[B3LYP-D3(BJ)] HF with TFA additive at 250 °C, 2000 Pa (remark: the pressure is the additive's, beside 1,000 Pa of HF): helper TS energy on nitride = -0.45 eV, co-reactant-assisted TS energy on oxide = 0.26 eV
[PySCF (B3LYP, small basis)] HF with O=C(O)C(F)(F)Cl at 240 °C and 15000 Pa (remark: the pressure is the additive's, beside 1,000 Pa of HF): helper TS energy on nitride = -0.43 eV, fractional contribution of the additive to the nitride etch rate = 0.89, co-reactant-assisted TS energy on oxide = 0.07 eV, log10 of the selectivity toward nitride = 2.79